- LiCsTe in Pnma: r²SCAN ε_s 7.5
- Sn3SiO8 in Cmmm: HISS+SOC mean atomic volume 10.6 A^3/atom
- IrMo in P4/mmm: HSE06 computed band gap E_g 0.00 eV [experiment: IrMo (Pmma): band gap = 0 eV (a metal, no gap)]
- AlCuLa in P-62m: r²SCAN mean atomic volume 21.4 A^3/atom